Calculations on one N atom on free-standing graphene with a six-atom hole (one ring) whose 6 rim atoms are replaced by N with r2SCAN+rVV10 (remark: barely checked against measurements) yield a binding energy (at its deepest site, against the free atom, positive if bound) of 1.99 eV, an energy relative to ½ N2 (at its deepest site) of 2.79 eV and an energy relative to an adatom on the pristine sheet (at its deepest site) of -1.53 eV. Calculations on one Y atom on free-standing monolayer 1T-SnS2 with two S vacancies, one in each face and as close as they can be with HSE06+rVV10 on r2SCAN+rVV10 geometries (remark: the same calculation in r2SCAN+rVV10 missed its lab check) yield a binding energy (at its deepest site, against the free atom, positive if bound) of 7.75 eV, an energy relative to the free atom (at the transition state for passing through) of -5.18 eV, an energy relative to an adatom on the pristine sheet (at its deepest site) of -1.90 eV and an energy relative to an adatom on the pristine sheet (at the transition state for passing through) of 0.67 eV. Calculations on single Cd adatom on a free-standing pristine 1T-SnS<sub>2</sub> monolayer with HSE06+rVV10 on r2SCAN+rVV10 geometries (remark: the same calculation in r2SCAN+rVV10 missed its lab check) yield a binding energy (at its deepest site, against the free atom, positive if bound) of 1.31 eV and an energy relative to the free atom (at the transition state for passing through) of 2.04 eV. Calculations on one Sc atom on free-standing monolayer 1H-TaS2 with two S vacancies, one in each face and as close as they can be with rev-vdW-DF2 (remark: the same calculation in r2SCAN+rVV10 missed its lab check) yield a binding energy (at its deepest site, against the free atom, positive if bound) of 5.96 eV, an energy relative to the free atom (at the transition state for passing through) of -3.15 eV, an energy relative to bulk Sc (at its deepest site) of -1.84 eV, an energy relative to bulk Sc (at the transition state for passing through) of 0.97 eV, an energy relative to an adatom on the pristine sheet (at its deepest site) of 0.45 eV and an energy relative to an adatom on the pristine sheet (at the transition state for passing through) of 3.26 eV. Calculations on one Zn atom on free-standing monolayer 1T-PtSe2 with one Se vacancy in the upper face with r2SCAN+rVV10 (remark: this method missed its lab check) yield a binding energy (at its deepest site, against the free atom, positive if bound) of 1.98 eV, an energy relative to the free atom (at the transition state for passing through) of -0.39 eV, an energy relative to bulk Zn (at its deepest site) of -0.30 eV, an energy relative to bulk Zn (at the transition state for passing through) of 1.29 eV, an energy relative to an adatom on the pristine sheet (at its deepest site) of -1.70 eV and an energy relative to an adatom on the pristine sheet (at the transition state for passing through) of -0.11 eV. With PBEsol on rescaled r2SCAN geometries, we obtain for the Ti-O complex (substitutional Ti and off-center substitutional O on two Ir sites) in Ir (Fm-3m, cubic) (supercell with 108 lattice sites) (remark: the same calculation in r2SCAN missed its lab check on indium's pairs in Cu and Ag; may include binding to the vacancy beside O; the interaction reaches far, so further shells and periodic images may matter) a binding energy (of the most stable configuration found, positive if they attract) of 0.794 eV. With PBEsol on rescaled r2SCAN geometries, we obtain for the Ru-Cl pair (Ru on Cu's site and Cl on Cu's site) in Cu (Fm-3m) (108-site supercell, 2.38 Å apart, on lattice sites 2.53 Å apart, sharing 4 host neighbours) (remark: the same calculation in r2SCAN missed its lab check on indium's pairs in Cu and Ag; the interaction reaches far, so further shells and periodic images may matter) a binding energy (positive if they attract) of 0.021 eV. Calculations on one Cs atom on defect-free freestanding single-layer 1H-NbS<sub>2</sub> with rev-vdW-DF2 (remark: the same calculation in r2SCAN+rVV10 missed its lab check) yield a binding energy (at its deepest site, against the free atom, positive if bound) of 3.77 eV, an energy relative to the free atom (at the transition state for passing through) of 10.03 eV, an energy relative to bulk Cs (at its deepest site) of -3.05 eV and an energy relative to bulk Cs (at the transition state for passing through) of 10.74 eV. With rev-vdW-DF2 on r2SCAN+rVV10 geometries, we obtain for single Au atom on free-standing graphene with a six-atom vacancy (one ring removed) whose 6 edge atoms are each terminated by one H (remark: the same calculation in r2SCAN+rVV10 missed its lab check) a binding energy (at its deepest site, against the free atom, positive if bound) of 0.78 eV, an energy relative to the free atom (at the transition state for passing through) of 0.76 eV, an energy relative to an adatom on the pristine sheet (at its deepest site) of -0.41 eV and an energy relative to an adatom on the pristine sheet (at the transition state for passing through) of 1.14 eV. With HSE06+rVV10 on r2SCAN+rVV10 geometries, we obtain for one W atom on free-standing pristine monolayer 1H-MoTe2 (remark: the same calculation in r2SCAN+rVV10 missed its lab check) a binding energy (at its deepest site, against the free atom, positive if bound) of 6.36 eV and an energy relative to the free atom (at the transition state for passing through) of -1.39 eV. With rev-vdW-DF2 on r2SCAN+rVV10 geometries, we obtain for single Pt atom on freestanding monolayer h-BN with one B vacancy (remark: the same calculation in r2SCAN+rVV10 missed its lab check) a binding energy (at its deepest site, against the free atom, positive if bound) of 7.26 eV, an energy relative to the free atom (at the transition state for passing through) of -5.91 eV, an energy relative to an adatom on the pristine sheet (at its deepest site) of -5.48 eV and an energy relative to an adatom on the pristine sheet (at the transition state for passing through) of -4.13 eV. Calculations on one Ru atom on free-standing monolayer 1H-MoS2 with one S vacancy in the upper face, at 4% biaxial tension with RPBE on r2SCAN+rVV10 geometries (remark: the same calculation in r2SCAN+rVV10 missed its lab check) yield a binding energy (at its deepest site, against the free atom, positive if bound) of 4.25 eV, an energy relative to the free atom (at the transition state for passing through) of -1.80 eV, an energy relative to an adatom on the pristine sheet (at its deepest site) of -1.78 eV and an energy relative to an adatom on the pristine sheet (at the transition state for passing through) of 0.67 eV.